First-principles data

r2SCAN molecular dynamics predicts that the recoil ejection of In from the surface of bare bixbyite In2O3(111) (one trajectory with 15.89 eV imparted along the outward normal to In lying 0.87 Å below the uppermost atom and held to the surface by 5 In-O bonds, 1.78 nm² surface cell at 0 K) has a force pulling the In back (at 90.52 fs) of 1.57 eV/Å, a force pulling the In back (at 108.52 fs) of 1.16 eV/Å, a force pulling the In back (at 126.52 fs) of 0.88 eV/Å, a force pulling the In back (at 147.52 fs) of 0.68 eV/Å and a force pulling the In back (at 168.52 fs) of 0.54 eV/Å.